| compound | case | theory | remark | result |
|---|---|---|---|---|
| β-Ga2O3 | Ca-Li pair (Ca_Ga–Li_Ga), charge -1, on the Ga site with 4 O at 1.84 to 1.87 Å and the Ga site with 6 O at 1.94 to 2.07 Å, atom: Ca with 7 O at 2.16 to 2.89 Å, part of the defect | r2SCAN ΔSCF | such values missed their lab check, which had only other elements | Ca 2p core-level binding energy shift relative to substitutional Ca on the Ga site in charge state -1 0.89 eV; Ca 2p initial-state CLS vs. Ca_Ga (q = -1) 0.98 eV; final-state contribution to the Ca 2p core-level shift relative to Ca on the Ga site in charge state -1 -0.09 eV |
| monoclinic ZrO2 | Ca-Hf pair (Ca_Zr–Hf_Zr), charge -2, atom: Ca with 7 O at 2.21 to 2.41 Å, part of the defect | PBEsol ΔSCF on r2SCAN geometries | such values missed their lab check, which had only other elements | Ca 2p core-level binding energy shift relative to substitutional Ca on the Zr site in charge state -2 0.02 eV |